DFT results

Within r2SCAN-D4/SMD//B3LYP-D4 with 12 explicit outer waters, the loss of H⁺ from [Al(C3H2O4)(H2O)4]⁺ to give [Al(C3H2O4)(OH)(H2O)3] in water (ligand, in any protonation state: malonate) (remark: the same calculation in ωB97M-V/SMD missed its lab check; the method's mean absolute error on like measurements is 2.6 log units) is found to have an acid ionization constant (pK_a) at 25 °C of 5.7.

The reaction N-H* + HfCpCl3 → N-HfCl3* + CpH (HfCpCl3 = trichloro(cyclopentadienyl)hafnium) on amorphous Si3N4 surface with 4.3 NH2 nm⁻² and 4.3 NH nm⁻² (at a gas pressure of 10 Pa, in a 1.16 nm² simulation cell) was studied in transition-state theory on rev-vdW-DF2//r2SCAN+rVV10 (remark: this method missed its lab check on sticking probabilities; its edge-sharing tetrahedra may be unusually reactive; one patch of a glass that a learned potential made; the slab has a lower form; with estimated vibrations), where its decadic logarithm of the rate coefficient in s⁻¹ for reaction out of the adsorbed state at 250 °C equals -2.8.

A vacancy on the silicon sublattice (V_Si) in 4H-SiC (Si_h site, net magnetic moment 2 μB at q = 0 and 3 μB at q = -1, not the lowest-energy form but a metastable one at q = 0) was studied in HSE06 (remark: may be a broken-symmetry spin state; such barriers missed their lab check, and real ones can be far lower), where its classical barrier for hole capture at charge state -1 (configuration-coordinate diagram) equals 1.11 eV and its Eb (Marcus), hole capture, q = -1 equals 1.06 eV.

Within r²SCAN, amorphous In-Ga oxide (In:Ga = 1:1) (remark: a learned potential made the glass) is found to have an average length of In-O bonds of 2.178 Å, an average length of Ga-O bonds of 1.901 Å, an average coordination number of In of 5.52, an average coordination number of Ga of 4.44 and an average coordination number of O of 3.32.

Within collision-limit rate theory on ωB97M-V//ωB97X-D3(BJ), the gas-phase formation of Sc(C2H5)Cl2 and Zn(C2H5)Cl from ScCl3 and Zn(C2H5)2 via ligand exchange (remark: not checked against measurements; no saddle was found, and the real rate may be far lower) is found to have a log₁₀ of the upper-bound fraction of reactive collisions at 100 °C (infinite-pressure limit) of -4.0, a log₁₀ of the upper-bound fraction of reactive collisions at 200 °C (infinite-pressure limit) of -3.1, a log₁₀ of the upper-bound fraction of reactive collisions at 300 °C (infinite-pressure limit) of -2.4 and a log₁₀ of the upper-bound fraction of reactive collisions at 400 °C (infinite-pressure limit) of -2.0.

An O atom (bonded to 2 In and 2 Zn; 3.22 Å from the defect) at an O vacancy (charge 0; the missing O was bonded to 2 In and 1 Zn; nearest metals Zn at 1.7 Å, In at 1.9 Å, In at 2.1 Å, In at 3.3 Å and Zn at 3.5 Å) in amorphous multicomponent oxide with In, Ga and Zn cations in a mole ratio of 2:1:3 was studied in HSE06 on r2SCAN geometries (remark: such values missed their lab check; a learned potential made the glass; it may ionize in a larger cell), where its ¹⁷O C_Q equals -1.99 MHz.

Sn-doped polar orthorhombic Hf0.5Zr0.5O2 (Pca2₁) with Sn on 6.25% of cation sites (0 GPa, Hf15Zr15Sn2O64 quasirandom supercell, single configuration) was studied in PBEsol (remark: not checked against measurements), where its isotropic aggregate bulk modulus, (KV + KR)/2 equals 201 GPa and its Hill shear modulus, GH equals 105 GPa.

a free-standing (112) film of 8 cation layers cut from tetragonal (P42/nmc) Hf0.5Zr0.5O2 (indexed on a 3.6 × 3.6 × 5.2 Å cell, Hf and Zr in alternate planes, with 1 HF taken up on each face per 37 Å² cell) was studied in LDA on r2SCAN+rVV10 geometries (remark: not checked against measurements; it may have no barrier to the lower form; sensitive to the arrangement of H; only metastable), where its absolute value of the vacuum-level discontinuity across the film equals 0.10 eV.

An O atom (bonded to 4 In at 2.10 to 2.23 Å) in amorphous multicomponent oxide with In, Ga and Zn cations in a mole ratio of 5:1:3 (quenched structure 1, no defects) was studied in r2SCAN with semicore states (remark: such values missed their lab check; a learned potential made the glass), where its ¹⁷O C_Q equals 2.46 MHz.

P_Ni in NiSi(010) (Ni/Si-terminated, site depth 3.3 Å) (indexed with b < a < c) was studied in BEEF-vdW on rescaled rev-vdW-DF2 geometries (remark: the same calculation in rev-vdW-DF2 missed its lab check on pure metals), where its P_Ni defect formation energy with chemical potentials from gas-phase PH3 minus 3/2 H2 for P and the ferromagnetic elemental solid for Ni equals 2.56 eV and its energy change on moving the impurity to this site from an equivalent site 5.0 Å below the surface equals -0.15 eV.

Within PBEsol, a 5-atom Pt cluster on TiN(111) capped by 1 ML NH occupying the N sites of the following layer (unreacted adsorbed state) (remark: the same calculation in r2SCAN+rVV10 missed its lab check; a lower flat form between the capping groups may have been missed; a larger cell may hold a lower, longer shape; rests on an intact structure that is metastable against reacting with the surface; an idealized termination) is found to have an energy of the heaped or upright form less the flat-lying form of -1.59 eV.

Within r2SCAN+rVV10//rev-vdW-DF2, CH3NC(CH3)NCH2 adsorbed on Ru/Si-terminated CsCl-type RuSi(110) (remark: the same calculation in rev-vdW-DF2 missed its lab check on binding energies) is found to have a ΔG_ads (harmonic approximation, 200 °C, 10 Pa) of -0.92 eV, a ΔG_ads (harmonic approximation, 300 °C, 10 Pa) of -0.61 eV and a ΔG_ads (harmonic approximation, 400 °C, 10 Pa) of -0.31 eV.

Within r2SCAN+SOC + Boltzmann transport with a constant mean free path, B2 LaMg (Pm-3m) (r2SCAN structure) (remark: not checked against measurements) is found to have a transverse orbital magnetoresistance ratio averaged over three axes for field times mean free path of 100 T nm of 0.43 %, a transverse orbital magnetoresistance ratio averaged over three axes for field times mean free path of 1000 T nm of 11 %, a longitudinal orbital magnetoresistance Δρ/ρ at Bℓ = 100 T nm, averaged over three axes of 0.27 % and a longitudinal orbital magnetoresistance Δρ/ρ at Bℓ = 1000 T nm, averaged over three axes of 7.7 %.

oxygen at the coincidence-lattice interface of iridium (111) with the aluminum-terminated (0001) face of α-phase Al2O3 (0.77 nm² of interface per solute atom, surface cell ratio 3:1, relative rotation 30°, residual Al2O3 strain -1.1% / -1.1%) was studied in r²SCAN (remark: this method missed its lab check; an idealized interface, with no sites tried inside the Al2O3; the cell's two interfaces act on each other across the thin layer), where its Rice-Wang strengthening energy per solute atom (positive = strengthening, negative = embrittling), solute remaining on the Al2O3 surface equals 0.76 eV and its change in interfacial work of separation ΔW_sep per area, solute on the Al2O3 side after fracture equals 0.16 J m⁻².

An O atom (of a hydroxyl; neighbours In at 2.18 Å (which has 5 O), In at 2.25 Å (5 O), In at 2.29 Å (6 O); H at 1.007 Å; 1.01 Å from the defect) at interstitial H (charge +1; as a hydroxyl; nearest metals In at 2.5 Å, In at 2.7 Å, In at 2.7 Å, Ga at 2.8 Å and Ga at 2.9 Å) in In-Ga-O in the amorphous phase (In:Ga at. ratio 3:1) was studied in r²SCAN (remark: not checked against measurements; a learned potential made the glass; includes a lasting rearrangement of the glass; without the cell's charged background, about 0.2 eV higher per unit of positive charge; with the core hole its sign may differ), where its initial-state oxygen 1s core-electron binding energy minus its mean value in the film without defects equals 1.16 eV and its O 1s BE shift (initial state only, same atom, defective minus pristine) equals 0.99 eV.

Ir (Fm-3m, cubic) (under [110] uniaxial tensile stress) was studied in r²SCAN (remark: not checked against measurements; in r2SCAN an instability sets in before the peak), where its critical engineering strain εc at peak tensile stress equals 10 %.

Within PBE0-D3(BJ), gaseous AlBrI2 is found to have a central Al to ligand Br bond distance of 2.231 Å, a central Al to ligand I bond distance of 2.447 Å, an intrinsic atomic orbital charge of the central Al atom of 0.59 e and a partial atomic charge of the central Al by Bader partitioning of 2.21 e.

Na on Ti's site in cubic SrTiO3 (Pm-3m) was studied in r2SCAN with HSE06 band edges + a polaron self-interaction correction (remark: a charge may not be stable), where its ZPL energy for electron capture by the -2 charge state equals 2.87 eV, its relaxation energy for electron capture in charge state -2 equals 1.32 eV, its average phonon energy for electron capture in charge state -2 equals 59 meV, its lower bound on the HR factor for electron capture at charge -2 equals 22.5, its classical energy barrier to non-radiative electron capture by the defect in charge state -2 equals 0.46 eV and its emission linewidth at room temperature for electron capture by the -2 charge state equals 0.73 eV.

Within rev-vdW-DF2, the splitting of adsorbed CH3CHCH into adsorbed CH3CCH and one hydrogen adatom on the silicon-terminated (10-11) plane of hexagonal MoSi2 (remark: not checked against measurements) is found to have a ΔE_rxn (species adsorbed separately) of -0.20 eV.

Within harmonic transition-state theory on rev-vdW-DF2, CH2CCCHCHCH(a) → CH2CCCHCHC(a) + H(a) on the Rh(211) facet (remark: this method missed its lab check on barriers) is found to have a log10 of the forward rate constant in s⁻¹ at 200 °C of 9.2, a log10 of the forward rate constant in s⁻¹ at 300 °C of 10.0, a log10 of the forward rate constant in s⁻¹ at 400 °C of 10.5 and a log10 of the reverse rate constant in s⁻¹ at 300 °C, per site at unit coverages of 6.3.

a 5-atom Cu cluster on monolayer WSe2 (unreacted with the surface) was studied in rev-vdW-DF2 (remark: the same calculation in r2SCAN+rVV10 missed its lab check; the flat form isn't level), where its energy of the heaped or upright form less the flat-lying form equals -0.01 eV.

Within r²SCAN, Al/F co-substituted tetragonal ZrO2 of space group P42/nmc, with Al on 12.5% of cation sites and F on 6.25% of anion sites (0 GPa, Zr28Al4O60F4 quasirandom supercell, single configuration) (remark: not checked against measurements) is found to have a pseudocubic short-axis length of 5.046 Å, a second-longest pseudocubic lattice parameter of 5.079 Å and a maximum pseudocubic lattice parameter of 5.241 Å.

Within ωB97M-V//r2SCAN+rVV10, the reaction O-H* + B2H6 → O-B2H5* + H2 on dehydrated amorphous SiO2 with 1.4 free OH groups per nm² and strained, exposed Si atoms (surface cell area 1.45 nm²) (remark: r2SCAN+rVV10 missed its lab check on barriers; one patch of a glass that a learned potential made; other bonds change too; the slab has a lower form) is found to have an Ea from the adsorbed state of 1.12 eV and an ETS − E(separated reactants) of 0.71 eV.

An O atom (bonded to 4 In; to 3 In without the defect; 3.09 Å from the defect) at interstitial H (charge +1; as a hydroxyl; nearest metals In at 2.6 Å, In at 2.6 Å, In at 2.7 Å, In at 3.2 Å and In at 3.5 Å) in amorphous In-Ga-Zn oxide (In:Ga:Zn = 4:1:1) was studied in r²SCAN (remark: such values missed their lab check; a learned potential made the glass; the structure isn't a minimum in HSE06), where its ¹⁷O C_Q equals 3.03 MHz and its electric-field-gradient (EFG) asymmetry η equals 0.72.

A Ga atom (bonded to 4 O; 3.48 Å from the defect) at an O vacancy (charge +2; the missing O was bonded to 1 In, 1 Ga and 2 Zn; nearest metals Zn at 1.7 Å, Zn at 2.1 Å, Ga at 2.3 Å, In at 2.7 Å and Zn at 3.1 Å) in amorphous multicomponent oxide with In, Ga and Zn cations in a mole ratio of 1:1:4 was studied in r²SCAN (remark: not checked against measurements; a learned potential made the glass; without the cell's charged background, about 0.2 eV higher per unit of positive charge; with the core hole its sign may differ), where its initial-state gallium 1s core-electron binding energy minus its mean value in the film without defects equals 0.58 eV and its Ga 1s BE shift (initial state only, same atom, defective minus pristine) equals 0.15 eV.

The reaction Mo(CO)6 → Mo(CO)5* + CO at a full inhibitor layer of 1,3-dimethylimidazol-2-ylidene (bound by IMe → IMe*; 0.9 per nm²) on non-crystalline Al2O3 with 7.2 surface OH groups per square nanometer (at a gas pressure of 10 Pa, in a 1.11 nm² simulation cell) was studied in transition-state theory on rev-vdW-DF2//r2SCAN+rVV10 (remark: not checked against measurements; one patch of a glass that a learned potential made; the slab has a lower form; with estimated vibrations), where its log10 of the net turnover frequency in s⁻¹ at 150 °C, neglecting competing reactions equals -5.7, its log10 of the net turnover frequency in s⁻¹ at 250 °C, neglecting competing reactions equals -4.6 and its log10 of the net turnover frequency in s⁻¹ at 350 °C, neglecting competing reactions equals -3.8.

a free-standing (001) film of 2 cation layers cut from polar orthorhombic (Pca21) ZrO2 (polar axis c, with 2 × (O replaced by 2 F) on each face per 27 Å² cell, faces named by its polarization as cut) was studied in PBEsol on r2SCAN+rVV10 geometries (remark: not checked against measurements; the film left that phase as it relaxed, and what it became depends on the search; rough, as the bare film leaves this phase), where its E_sub per substitution of 2 F for one O on the pristine slab, using HF and producing H2O (negative when energetically favoured) equals -2.167 eV.

Within harmonic transition-state theory on RPBE//rev-vdW-DF2, the reaction Ni(CO)4* → Ni(CO)3* + CO* on Al/Ni-terminated NiAl(110) precovered with 5.3 CH3 per nm² (0.94 nm² cell) (remark: counts from the reactant's rearranged layer; the top may be too high, as its layer is in a higher form than the reactant's; any barrier to entering the layer is left out; may be too fast, as any rise to the separated fragments isn't counted) is found to have a log10 of the unblocked reaction probability per gas-surface encounter at 300 °C (no blocking by the layer) of -19.5.

A hydroxyl's O at interstitial H (charge +1) in amorphous In-Ga oxide (In:Ga = 1:5) was studied in r²SCAN (remark: such values missed their lab check; a learned potential made the glass; some sites include a lasting rearrangement of the glass), where its 8-site mean of the magnitude of C_Q = eQV_zz/h for O-17 equals 6.23 MHz, its minimum magnitude of the ¹⁷O quadrupolar coupling constant C_Q over 8 sites equals 4.92 MHz, its 8-site maximum of the magnitude of C_Q = eQV_zz/h for O-17 equals 7.42 MHz, its standard deviation (1σ) of the magnitude of the ¹⁷O quadrupolar coupling constant C_Q over 8 sites equals 1.00 MHz, its size of the quadrupole coupling C_Q of ¹⁷O (mean over the 4 sites where it's bonded to 2 Ga) equals 6.72 MHz and its ¹⁷O C_Q magnitude (mean of the 3 sites with 1 In and 1 Ga neighbors) equals 5.90 MHz.

the reaction CH* → C* + H* on Si-terminated HfSi(210) (axes b < c < a) was studied in RPBE//rev-vdW-DF2, where its transition-state energy relative to the adsorbed reactant equals 1.78 eV.

Within a mean-field microkinetic model on rev-vdW-DF2 (worse than guessing on published processes), plasma-free ALD of Ru metal on Ru(0001) by successive pulses of RuH2(PF3)4, HI and H2 (doses: 10 Pa for 2 s then 100 Pa for 10 s then 100 Pa for 10 s, with 5 s purges) (remark: this model missed its lab check; no growth of Ru; that may be false, as this functional puts deposition too far uphill; not yet steady) is found to have a net Ru deposition per ALD cycle at 200 °C of 0.14 atoms/nm².

A suspended (110)-oriented film, 0.64 nm in thickness, of IrAl (Pm-3m, cubic) (3 layers of atoms, upper face decorated with ordered oxygen adatoms (7.9 nm⁻²), J ∥ [001], T = 300 K) was studied in PBEsol + non-self-consistent spin-orbit coupling on rescaled r2SCAN geometries (remark: not checked against measurements), where its ballistic conductance per unit width equals 7.20 G₀/nm, its ballistic conductance per unit area equals 0.880 ×10¹⁵ S/m², its Sharvin conductance per unit area relative to the bulk value equals 2.70, its (σ/τ)/(σ/τ)_bulk at equal constant τ equals 2.28 and its ballistic conductance relative to the clean film along the same crystal direction equals 0.842.